First-principles data

Formula, Symmetry, Case, Method, Remark, Result, expt.
rhombohedral In₂Ga₂N₃Sb, R3m, at 16 GPa, SOGGA11, doubtful, D(E) averaged from about 0.2 eV below to about 0.2 eV above EF 0.180 states/eV per atom, -
rhombohedral MgHgS₂, R3m, -, r2SCAN, -, lowest zone-center optical phonon frequency (negative if imaginary) 44.97 1/cm; orientation-averaged phonon thermal conductivity at 300 K 3.349 W/(m·K); lattice thermal conductivity perpendicular to the c axis at 300 K 4.264 W/(m·K); phonon thermal conductivity along the c-axis at 300 K 1.518 W/(m·K); mean κ_lat of the monoisotopic crystal at T = 300 K 3.404 W/(m·K), -
tetragonal LaMnSi₃, I4mm, -, PBEsol, -, elastic stiffness c33 185.2 GPa; elastic stiffness c44 62.68 GPa; VRH Poisson's ratio 0.270; polycrystalline longitudinal sound velocity 6.016 km s⁻¹; polycrystalline transverse sound velocity 3.376 km s⁻¹; Debye temperature from elastic constants 434.8 K, -
tetragonal Ru₂Al₃, I4/mmm, "uniaxial ε_[100] = +2%, ε⊥ = 0", HSE06, -, computed energy band gap 0.00 eV, -
Hf3PtZn2, P-3m1, -, PBEsol, -, heat of formation -0.42 eV per atom, -
orthorhombic BaCaMgTe₃, Cmcm, under biaxial strain of -1.5% in the (100) plane, vdW-DF3-opt2, -, "elastic strain energy 2.435 meV atom⁻¹; average in-plane normal stress (+ tensile, − compressive) -0.760 GPa", -
cubic ScTaAl₄, F-43m, -, PET-MAD-S 1.6 (machine-learned potential), -, GH 97.98 GPa; isotropic Young's modulus in the Voigt–Reuss–Hill (VRH) scheme 234.7 GPa; elastic stiffness c11 263.9 GPa; elastic stiffness c12 62.00 GPa; elastic stiffness c44 96.03 GPa; VRH Poisson's ratio 0.198, -
hexagonal LaTlO₃, P6₃/mmc, -, r2SCAN, -, average electron effective mass 0.38 mₑ, -
monoclinic La₆As₃P, Cm, "ε_[100] = +0.5%, uniaxial", AM05, -, D(E) averaged from about 0.2 eV below to about 0.2 eV above EF 0.881 states/eV per atom, -
rhombohedral MgZn₄Se₅, R-3m, -, SevenNet-0 (machine-learned potential), without LO-TO splitting, highest phonon wavenumber at q = 0 (without LO–TO splitting) 263 1/cm, -
Pb3CdSeTe3, Amm2, -, BLYP, doubtful: it relaxed to a cell whose proportions differ from the given one's by over 8%, harmonic mean of the directional hole effective masses 0.317 mₑ, -
monoclinic CsVS₂, C2/c, -, r2SCAN, -, magnetization M 0.00 μB per atom, -
tetragonal BeHgGe₂P₄, I-4, -, MACE-MPA-0 (machine-learned potential), -, elastic stiffness c44 41.11 GPa; VRH Poisson's ratio 0.310; polycrystalline longitudinal sound velocity 4.845 km s⁻¹; polycrystalline transverse sound velocity 2.544 km s⁻¹; Debye temperature from elastic constants 311.3 K, -
HP-bismuth trioxide, P31c, "(0001) biaxial strain, ε∥ = +1.6%, ε⊥ = 0", r2SCAN0+SOC, -, computed energy band gap 3.73 eV, "unstrained Bi2O3 (α, monoclinic, P21/c): band gap 2.8 eV"
NiAs-type SnCu, P6₃/mmc, under biaxial strain of -2.4% in the (10-10) plane, PET-OMAD-S (machine-learned potential), -, "elastic strain energy 8.544 meV atom⁻¹; average in-plane normal stress (+ tensile, − compressive) -3.248 GPa", -
orthorhombic Mg₃Hf₂ZrPd₆, Immm, -, HSE06, -, mean atomic volume 17.2 Å^3/atom, -
Ba3SrAg4Te6, Cm, -, PBEsol, -, heat of formation -1.04 eV per atom, -
In5GaP5As, P3m1, -2% biaxial strain in the (11-20) plane, PBEsol+D3(BJ), doubtful: the gap is so narrow that the bands may be crossed or inverted, computed Eg^dir 0.136 eV, -
monoclinic AsSeBr, P2₁/m, lattice fixed to that of AsSeCl, CAM-B3LYP, -, computed Eg^dir 3.774 eV, -
IrRhCuSi, F-43m, -, PBEsol, -, Debye temperature from elastic constants 385.8 K, -
L12 MnNi3, Pm-3m, +1.6% biaxial strain in the (001) plane, MACE-MPA-0 (machine-learned potential), -, lowest zone-center optical phonon frequency (negative if imaginary) 179.4 1/cm, -
tetragonal Ag₂CdSnS₄, I-42m, -, LDA, -, lowest zone-center optical phonon frequency (negative if imaginary) 36.80 1/cm, -
rhombohedral KOsF₆ (potassium hexafluoroosmate(V)), R-3, -, SevenNet-0 (machine-learned potential), -, heat of formation -2.11 eV per atom, -
Si2CGe, P3m1, +2.4% biaxial strain in the (0001) plane, HSEsol+SOC, -, D(E) averaged from about 0.2 eV below to about 0.2 eV above EF 0.110 states/eV per atom, -
orthorhombic Ru₂AuAl₃, Cmmm, -, r2SCAN, -, mean atomic volume 13.9 Å^3/atom, -
tetragonal Pb₆ZnTe₇, I4/mmm, -, MACE-MPA-0 (machine-learned potential), -, GH 17.03 GPa; isotropic Young's modulus in the Voigt–Reuss–Hill (VRH) scheme 42.80 GPa; elastic stiffness c11 55.03 GPa; elastic stiffness c12 30.24 GPa; elastic stiffness c13 5.03 GPa; elastic stiffness c33 73.40 GPa, -
trigonal SrZnAsH, P3m1, -, GW (G₀W₀@HSE06), -, computed energy band gap 2.31 eV, -
orthorhombic CrB₄ (chromium tetraboride), Pnnm, -, r2SCAN, -, computed energy band gap 0.00 eV, -
monoclinic Mg₄S₂SeTe, Cm, -, HSE06, -, mean atomic volume 20.4 Å^3/atom, -
tetragonal Ru₂PtIn, I4/mmm, -, r2SCAN, -, density ρ 13.83 g/cc; mean nearest-neighbour distance 2.779 Å; lattice constant a 3.981 Å; lattice parameter c 7.758 Å; mean bond length between the Ru site and its 12 nearest neighbours 2.791 Å, -
tetragonal Sr₂AlBiO₆, I4/m, -, PBEsol, without LO-TO splitting, highest phonon wavenumber at q = 0 (without LO–TO splitting) 702 1/cm, -
monoclinic Ba₂CaSnSeS₃, Pm, -, r2SCAN, -, mean nearest-neighbour (NN) distance of selenium for a coordination number of 6 3.123 Å; mean nearest-neighbour (NN) distance of sulfur for a coordination number of 6 3.073 Å, -